[HSE] Ge4Se3S in P-1, substitutional Pd impurity at the Ge site, ordered alloy, Wyckoff 2i, site coordination 1 S + 2 Se, d_avg = 2.53 Å: maximum stable charge state, q_max = 0.00 e, lowest value of q among the stable charge states = -2 e
[r²SCAN+rVV10 with HSE06 band edges] Ge4SeS3 in P-1, Zr on Ge's site, an ordered alloy, on the 2i site with 2 S + 1 Se neighbours at a mean 2.48 Å (remark: a further charge may be stable): maximum stable charge state, q_max = 2 e, lowest value of q among the stable charge states = 0.00 e
[DD-RSH-CAM] InAl3P4 in P-43m, interstitial Cu atom, alloy with an ordered atomic arrangement (remark: a lower state may be missing; this method missed its lab check): maximum stable charge state, q_max = 1 e, lowest value of q among the stable charge states = 0.00 e
[DD-RSH-CAM] gallium antimonide-I, substitutional Ba impurity at the Ga site (remark: this method missed its lab check): maximum stable charge state, q_max = 1 e, lowest value of q among the stable charge states = -1 e
[DD-RSH-CAM] GaAlSb2 in P-4m2, substitutional Re impurity at the Ga site, alloy with an ordered atomic arrangement: maximum stable charge state, q_max = 1 e
[HSE] In3AlAs4 in P-43m, substitutional Cd impurity at the In site, alloy with an ordered atomic arrangement (remark: not checked against measurements): maximum stable charge state, q_max = 0.00 e, lowest value of q among the stable charge states = -1 e
[r²SCAN+rVV10 with HSE06 band edges] galena (lead sulfide) in Fm-3m, interstitial Si atom (remark: a further charge may be stable; a lower state may be missing; this method missed its lab check): maximum stable charge state, q_max = 4 e, lowest value of q among the stable charge states = 0.00 e
[HSE] Ga3AlP4 in P-43m, substitutional Cd impurity at the Ga site, alloy with an ordered atomic arrangement (remark: not checked against measurements): maximum stable charge state, q_max = 0.00 e, lowest value of q among the stable charge states = -1 e
[HSE] MgZn7Se8 in F-43m, substitutional La impurity at the Zn site, ordered compound, not a random alloy, Wyckoff site 4b, 4 × Se at d_avg = 2.47 Å (remark: this method missed its lab check): maximum stable charge state, q_max = 1 e, lowest value of q among the stable charge states = 0.00 e
[DD-RSH-CAM] InAlP2 in P-4m2, substitutional Sr impurity at the In site (remark: this method missed its lab check): maximum stable charge state, q_max = 2 e, lowest value of q among the stable charge states = -1 e
[HSE] Mg3CdTe4 in P-43m, substitutional Rh impurity at the Cd site, alloy with an ordered atomic arrangement: maximum stable charge state, q_max = 1 e, lowest value of q among the stable charge states = -1 e
[DD-RSH-CAM] Al7BN8 in Cm, interstitial Fe atom, alloy with an ordered atomic arrangement (remark: a lower state may be missing; this method missed its lab check): maximum stable charge state, q_max = 3 e
[DD-RSH-CAM] 3C-gallium phosphide, substitutional Nb impurity at the Ga site (remark: a charge may not be stable): maximum stable charge state, q_max = 2 e
[HSE] wurtzite zinc oxide, interstitial Pt atom (remark: a further charge may be stable; a lower state may be missing; this method missed its lab check): maximum stable charge state, q_max = 4 e, lowest value of q among the stable charge states = 0.00 e
[DD-RSH-CAM] rhombohedral Bi2Se3 in R-3m, Nb on Bi's site (remark: a further charge may be stable; this method missed its lab check): maximum stable charge state, q_max = 2 e, lowest value of q among the stable charge states = 0.00 e
[r²SCAN+rVV10 with HSE06 band edges] cubic cadmium telluride, substitutional Ni impurity at the Cd site (remark: a further charge may be stable; this method missed its lab check): maximum stable charge state, q_max = 0.00 e, lowest value of q among the stable charge states = -1 e
[HSE] MgZn3Se4 in P-43m, interstitial As, an ordered alloy (remark: a lower state may be missing; the guest may have taken a host atom's site; a further charge may be stable; this method missed its lab check): maximum stable charge state, q_max = 3 e
[HSE] YAG garnet, substitutional Pd impurity at the Al site, Wyckoff 16a site, 6-fold coordinated by O, mean neighbour distance 1.92 Å: maximum stable charge state, q_max = 1 e, lowest value of q among the stable charge states = -3 e
[HSE] zircon (ZrSiO4), substitutional Sr impurity at the Zr site (remark: a further charge may be stable): maximum stable charge state, q_max = 0.00 e, lowest value of q among the stable charge states = -2 e
[DD-RSH-CAM] InAl7N8 in Cm, substitutional Mg impurity at the In site, alloy with an ordered atomic arrangement (remark: a further charge may be stable; this method missed its lab check): maximum stable charge state, q_max = 1 e
[HSE] Al4Sb3As in P-43m, substitutional O impurity at the Sb site, alloy with an ordered atomic arrangement (remark: this method missed its lab check): maximum stable charge state, q_max = 1 e, lowest value of q among the stable charge states = -1 e
[DD-RSH-CAM] orthorhombic Sb2Se3 in Pnma, interstitial Mo (remark: a lower state may be missing; a charge may not be stable; a further charge may be stable; this method missed its lab check): maximum stable charge state, q_max = 5 e, lowest value of q among the stable charge states = -4 e
[r²SCAN with HSE06 band edges] tetragonal hafnium oxide, substitutional Li impurity at the Hf site (remark: a further charge may be stable): maximum stable charge state, q_max = 2 e, lowest value of q among the stable charge states = -3 e
[r²SCAN with HSE06 band edges] HZO in P-1, substitutional Mn impurity at the Zr site, alloy with an ordered atomic arrangement (remark: a further charge may be stable; this method missed its lab check): maximum stable charge state, q_max = 1 e, lowest value of q among the stable charge states = -2 e